At the r2SCANh level, Ga16NiO40Sn7 in P1, triclinic shows a density of 5.87 g cm⁻³.

At the r2SCAN+D4 level, Ta4SeS in P4/nmm shows a density of 12.76 g cm⁻³, a formation energy ΔE_cp relative to the most competing phases of 33 meV/atom and a D(E_F) of 0.59 per eV per atom.

According to r²SCAN, RhSr in Pm-3m, cubic has a density of 6.89 g cm⁻³, a formation energy ΔE_cp relative to the most competing phases of 238 meV/atom, an atomization energy per atom of 3.61 eV per atom and a D(E_F) of 0.64 per eV per atom.

According to r2SCAN+rVV10, As3Ga4Sb in P-43m, cubic has a density of 5.42 g cm⁻³, a formation energy ΔE_cp relative to the most competing phases of 29 meV/atom and an atomization energy per atom of 3.37 eV per atom.

At the r2SCAN+rVV10 level, HfK2Te3 in C2/m, monoclinic shows a density of 5.15 g cm⁻³, a formation energy ΔE_cp relative to the most competing phases of -31 meV/atom and an atomization energy per atom of 3.85 eV per atom.

At the r²SCAN level, GeSe2Sr4 in I-42d, tetragonal shows a density of 4.42 g cm⁻³, a formation energy ΔE_cp relative to the most competing phases of 82 meV/atom and an atomization energy per atom of 3.86 eV per atom.

According to r²SCAN, Co3Si in Fm-3m (no spin) has a density of 8.30 g cm⁻³, an atomization energy per atom of 4.64 eV per atom and a D(E_F) of 2.386 per eV per atom.

At the r2SCAN+rVV10 level, ErS3TlZn in R3m, rhombohedral shows a density of 6.34 g cm⁻³ and a formation energy ΔE_cp relative to the most competing phases of 38 meV/atom.

According to r²SCAN, Ba26EuGe12O3 in I4/m, tetragonal has a density of 5.10 g cm⁻³, a formation energy ΔE_cp relative to the most competing phases of 40 meV/atom and an atomization energy per atom of 3.55 eV per atom.

According to r²SCAN, YOBr (yttrium oxybromide) in Pmmn, orthorhombic has a density of 4.15 g cm⁻³ and an atomization energy per atom of 5.93 eV per atom.

According to LDA, B2 InPd has a density of 11.06 g cm⁻³, a formation energy ΔE_cp relative to the most competing phases of 14 meV/atom and a D(E_F) of 0.34 per eV per atom.

At the r2SCAN+rVV10 level, Mo6S2Se6Th in R-3, rhombohedral shows a density of 7.47 g cm⁻³, a formation energy ΔE_cp relative to the most competing phases of -13 meV/atom and an atomization energy per atom of 5.26 eV per atom.

According to r²SCAN, Ti2Re in P-3m1 has a density of 10.01 g cm⁻³, a formation energy ΔE_cp relative to the most competing phases of 4 meV/atom, an atomization energy per atom of 5.98 eV per atom and a D(E_F) of 0.85 per eV per atom.

According to HSE06, AcN3W in P4mm, tetragonal has a density of 11.24 g cm⁻³ and a formation energy ΔE_cp relative to the most competing phases of 19 meV/atom.

According to rev-vdW-DF2, Ac2CaTe6Zr in P21/c, monoclinic has a density of 6.53 g cm⁻³ and a formation energy ΔE_cp relative to the most competing phases of 46 meV/atom.

At the r2SCAN+rVV10 level, KNa2SbSe3 in P213, cubic shows a density of 3.80 g cm⁻³, a formation energy ΔE_cp relative to the most competing phases of -17 meV/atom and an atomization energy per atom of 3.06 eV per atom.

According to r²SCAN, α-PbO2-type titanium dioxide has a density of 4.33 g cm⁻³, a formation energy ΔE_cp relative to the most competing phases of 8 meV/atom and an atomization energy per atom of 6.77 eV per atom. Experiment gives TiO2 (Pbcn) a density of 4.37 g/cm³ (srilankite). Experiment gives TiO2 (tetragonal) a cohesive energy of 1905 kJ/mol (atomization energy at 0 K).

At the r²SCAN level, CaMgS2 in Pmma, orthorhombic shows a density of 2.63 g cm⁻³, a formation energy ΔE_cp relative to the most competing phases of 32 meV/atom and an atomization energy per atom of 4.46 eV per atom.

At the r2SCAN+rVV10 level, BaN8Pa2Re2 in Pmma, orthorhombic shows a density of 9.04 g cm⁻³, an atomization energy per atom of 6.44 eV per atom and a D(E_F) of 0.26 per eV per atom.

According to r2SCAN+U+rVV10, Cu5NO5 in P-1, triclinic has a density of 5.78 g cm⁻³ and a formation energy ΔE_cp relative to the most competing phases of 52 meV/atom.

According to r²SCAN, Co2Ni3P3 in I4/mmm, tetragonal has a density of 6.48 g cm⁻³, a formation energy ΔE_cp relative to the most competing phases of 31 meV/atom, an atomization energy per atom of 4.68 eV per atom and a D(E_F) of 0.63 per eV per atom.

At the r²SCAN level, InLa5N4 in P63/mmc, hexagonal shows a density of 6.78 g cm⁻³, a formation energy ΔE_cp relative to the most competing phases of 26 meV/atom, an atomization energy per atom of 5.46 eV per atom and a D(E_F) of 0.26 per eV per atom.

At the r²SCAN level, O4RuS in Cmcm, orthorhombic shows a density of 4.82 g cm⁻³, a formation energy ΔE_cp relative to the most competing phases of 167 meV/atom and an atomization energy per atom of 4.44 eV per atom.

At the r²SCAN level, CsS6Sc3Th2 in R-3m, rhombohedral shows a density of 5.66 g cm⁻³, an atomization energy per atom of 5.51 eV per atom and a D(E_F) of 0.412 per eV per atom.